Relaxed structures from a DFT study of the etch step (*C)2CH2 + H(g) → (*C)CH3 + *C• (H• breaking the C-C back bond; once the site has reacted with 1 H2) on diamond(100)-(2×1), with one H on each dimer atom

They can include metastable forms and reference structures, such as a clean host or a free molecule. Learned potentials proposed many of the starting structures, and made any amorphous part.

A slab (C128H35, net moment 1 μB), relaxed in r2SCAN+rVV10 with the first 64 atoms held:
163
Lattice="10.0616 0 0 0 10.0616 0 0 0 22.5" pbc="T T F"
H 0 0.053 6
H 2.515 0.054 6
H 5.031 0.055 6
H 7.546 0.054 6
H 0 2.539 6.028
H 2.516 2.54 6.028
H 5.031 2.541 6.029
H 7.546 2.54 6.028
H 0 5.085 6
H 2.516 5.085 6
H 5.031 5.085 6.001
H 7.546 5.085 6
H 0 7.57 6.028
H 2.517 7.57 6.029
H 5.031 7.57 6.028
H 7.544 7.57 6.029
C 0 0.473 7.012
C 2.515 0.473 7.012
C 5.031 0.474 7.012
C 7.546 0.473 7.012
C 0 2.096 7.029
C 2.515 2.097 7.029
C 5.031 2.097 7.03
C 7.546 2.097 7.029
C 0 5.504 7.012
C 2.515 5.504 7.012
C 5.031 5.504 7.012
C 7.546 5.504 7.012
C 0 7.127 7.03
C 2.516 7.127 7.03
C 5.031 7.127 7.029
C 7.546 7.127 7.03
C 1.258 0.11 7.818
C 3.773 0.11 7.818
C 6.288 0.11 7.818
C 8.804 0.11 7.818
C 1.258 2.446 7.843
C 3.773 2.446 7.844
C 6.289 2.446 7.844
C 8.804 2.446 7.843
C 1.258 5.141 7.818
C 3.773 5.141 7.819
C 6.288 5.141 7.819
C 8.804 5.141 7.818
C 1.258 7.477 7.843
C 3.774 7.477 7.843
C 6.288 7.477 7.843
C 8.804 7.477 7.843
C 1.258 3.808 8.638
C 3.773 3.808 8.638
C 6.289 3.808 8.638
C 8.804 3.808 8.638
C 1.258 8.839 8.638
C 3.773 8.839 8.638
C 6.288 8.839 8.638
C 8.804 8.839 8.638
C 1.258 1.258 8.823
C 3.773 1.258 8.823
C 6.288 1.258 8.823
C 8.804 1.258 8.823
C 1.258 6.289 8.823
C 3.773 6.289 8.824
C 6.288 6.289 8.824
C 8.804 6.289 8.823
C 0.004 3.805 9.555
C 2.515 3.807 9.56
C 5.028 3.81 9.559
C 7.545 3.809 9.56
C 2.514 8.838 9.559
C 5.039 8.84 9.578
C 7.541 8.84 9.577
C 10.059 8.835 9.562
C 0.004 1.263 9.665
C 2.514 1.261 9.672
C 5.028 1.262 9.674
C 7.543 1.259 9.678
C 0 6.286 9.669
C 2.514 6.287 9.668
C 5.042 6.3 9.69
C 7.541 6.297 9.685
C 0.003 2.554 10.448
C 2.513 7.579 10.443
C 0.008 0.017 10.548
C 2.515 2.555 10.453
C 5.028 2.558 10.452
C 7.545 2.556 10.453
C 5.052 7.598 10.501
C 7.544 7.595 10.492
C 10.06 7.57 10.453
C 2.512 0.01 10.562
C 5.024 0.013 10.572
C 7.538 0.005 10.58
C 0.006 5.027 10.55
C 2.514 5.035 10.561
C 5.029 5.038 10.563
C 7.545 5.037 10.562
C 1.258 2.556 11.303
C 3.77 2.558 11.304
C 6.284 2.566 11.302
C 8.809 2.555 11.297
C 1.254 7.579 11.297
C 3.761 7.58 11.298
C 8.782 7.576 11.336
C 6.347 7.612 11.43
C 1.256 0.007 11.486
C 3.759 0.007 11.487
C 6.261 0.03 11.516
C 8.817 0.011 11.477
C 1.258 5.033 11.483
C 3.767 5.036 11.485
C 6.274 5.038 11.481
C 8.825 5.024 11.464
C 8.944 8.757 12.203
C 1.257 1.369 12.285
C 3.768 1.373 12.288
C 6.281 1.39 12.285
C 8.809 1.372 12.279
C 1.257 3.705 12.306
C 3.769 3.709 12.306
C 6.284 3.715 12.301
C 8.812 3.705 12.294
C 8.811 6.348 12.286
C 1.255 6.392 12.277
C 3.76 6.39 12.279
C 6.296 6.37 12.331
C 1.259 8.728 12.299
C 3.722 8.723 12.286
C 6.218 8.835 12.459
C 0 1.722 13.096
C 2.513 1.723 13.1
C 5.024 1.739 13.1
C 7.552 1.75 13.082
C 0 3.344 13.11
C 2.513 3.346 13.114
C 7.55 3.338 13.092
C 5.027 3.355 13.112
C 0.002 6.735 13.093
C 2.504 6.742 13.091
C 5.002 6.741 13.109
C -0.001 8.363 13.105
C 2.491 8.366 13.101
C 4.911 8.366 13.114
C 7.576 6.333 13.173
H 7.589 5.456 13.813
H 7.651 7.165 13.847
C 6.948 9.128 13.826
H 7.999 9.372 13.85
H 2.512 1.283 14.103
H 5.015 1.312 14.108
H 10.059 1.282 14.1
H 7.572 1.373 14.1
H 7.555 3.705 14.12
H 2.512 3.767 14.125
H 5.027 3.779 14.121
H 10.057 3.767 14.12
H 0.019 6.306 14.1
H 2.502 6.305 14.095
H 4.967 6.316 14.118
H 4.788 8.748 14.127
H 0.003 8.796 14.113
H 2.502 8.794 14.109
H 6.4 9.976 14.225
H 6.761 8.339 14.547

A slab (C128H35, net moment 1 μB), relaxed in r2SCAN+rVV10 with the first 64 atoms held:
163
Lattice="10.0616 0 0 0 10.0616 0 0 0 22.5" pbc="T T F"
H 0 0.053 6
H 2.515 0.054 6
H 5.031 0.055 6
H 7.546 0.054 6
H 0 2.539 6.028
H 2.516 2.54 6.028
H 5.031 2.541 6.029
H 7.546 2.54 6.028
H 0 5.085 6
H 2.516 5.085 6
H 5.031 5.085 6.001
H 7.546 5.085 6
H 0 7.57 6.028
H 2.517 7.57 6.029
H 5.031 7.57 6.028
H 7.544 7.57 6.029
C 0 0.473 7.012
C 2.515 0.473 7.012
C 5.031 0.474 7.012
C 7.546 0.473 7.012
C 0 2.096 7.029
C 2.515 2.097 7.029
C 5.031 2.097 7.03
C 7.546 2.097 7.029
C 0 5.504 7.012
C 2.515 5.504 7.012
C 5.031 5.504 7.012
C 7.546 5.504 7.012
C 0 7.127 7.03
C 2.516 7.127 7.03
C 5.031 7.127 7.029
C 7.546 7.127 7.03
C 1.258 0.11 7.818
C 3.773 0.11 7.818
C 6.288 0.11 7.818
C 8.804 0.11 7.818
C 1.258 2.446 7.843
C 3.773 2.446 7.844
C 6.289 2.446 7.844
C 8.804 2.446 7.843
C 1.258 5.141 7.818
C 3.773 5.141 7.819
C 6.288 5.141 7.819
C 8.804 5.141 7.818
C 1.258 7.477 7.843
C 3.774 7.477 7.843
C 6.288 7.477 7.843
C 8.804 7.477 7.843
C 1.258 3.808 8.638
C 3.773 3.808 8.638
C 6.289 3.808 8.638
C 8.804 3.808 8.638
C 1.258 8.839 8.638
C 3.773 8.839 8.638
C 6.288 8.839 8.638
C 8.804 8.839 8.638
C 1.258 1.258 8.823
C 3.773 1.258 8.823
C 6.288 1.258 8.823
C 8.804 1.258 8.823
C 1.258 6.289 8.823
C 3.773 6.289 8.824
C 6.288 6.289 8.824
C 8.804 6.289 8.823
C 0.004 3.805 9.555
C 2.515 3.807 9.56
C 5.028 3.81 9.559
C 7.545 3.809 9.56
C 2.514 8.838 9.558
C 5.039 8.84 9.578
C 7.541 8.84 9.577
C 10.059 8.835 9.562
C 0.004 1.263 9.665
C 2.514 1.261 9.672
C 5.028 1.262 9.674
C 7.543 1.259 9.678
C 0 6.286 9.669
C 2.514 6.287 9.668
C 5.042 6.3 9.69
C 7.541 6.297 9.685
C 0.003 2.554 10.448
C 2.513 7.579 10.443
C 0.008 0.017 10.548
C 2.515 2.555 10.453
C 5.028 2.558 10.452
C 7.545 2.556 10.453
C 5.052 7.598 10.501
C 7.544 7.595 10.492
C 10.06 7.571 10.453
C 2.512 0.01 10.562
C 5.024 0.013 10.572
C 7.538 0.005 10.58
C 0.006 5.027 10.55
C 2.514 5.035 10.561
C 5.029 5.038 10.563
C 7.545 5.037 10.562
C 1.258 2.556 11.303
C 3.77 2.558 11.304
C 6.284 2.566 11.302
C 8.809 2.555 11.297
C 1.254 7.579 11.297
C 3.761 7.58 11.298
C 8.783 7.576 11.336
C 6.347 7.612 11.43
C 1.257 0.008 11.486
C 3.759 0.007 11.487
C 6.261 0.03 11.516
C 8.817 0.011 11.477
C 1.258 5.033 11.483
C 3.767 5.036 11.485
C 6.274 5.037 11.482
C 8.825 5.024 11.464
C 8.945 8.757 12.202
C 1.257 1.369 12.285
C 3.768 1.373 12.288
C 6.281 1.39 12.285
C 8.809 1.372 12.28
C 1.258 3.705 12.306
C 3.769 3.709 12.306
C 6.284 3.715 12.301
C 8.812 3.705 12.294
C 8.811 6.348 12.286
C 1.255 6.392 12.277
C 3.76 6.39 12.279
C 6.296 6.37 12.331
C 1.259 8.728 12.299
C 3.722 8.723 12.286
C 6.218 8.835 12.458
C 0 1.722 13.097
C 2.513 1.723 13.1
C 5.024 1.739 13.1
C 7.552 1.75 13.082
C 0 3.344 13.11
C 2.513 3.346 13.114
C 7.55 3.338 13.092
C 5.027 3.355 13.112
C 0.002 6.735 13.093
C 2.504 6.742 13.091
C 5.002 6.741 13.109
C -0.001 8.363 13.105
C 2.491 8.366 13.101
C 4.911 8.366 13.114
C 7.576 6.332 13.173
H 7.59 5.454 13.812
H 7.651 7.163 13.849
C 6.948 9.128 13.825
H 7.999 9.373 13.85
H 2.512 1.283 14.103
H 5.015 1.312 14.108
H 10.059 1.282 14.1
H 7.572 1.373 14.1
H 7.555 3.705 14.12
H 2.512 3.767 14.125
H 5.027 3.779 14.121
H 10.057 3.767 14.12
H 0.019 6.306 14.1
H 2.502 6.305 14.095
H 4.967 6.316 14.118
H 4.788 8.748 14.127
H 0.003 8.797 14.113
H 2.502 8.795 14.109
H 6.4 9.975 14.225
H 6.762 8.338 14.546
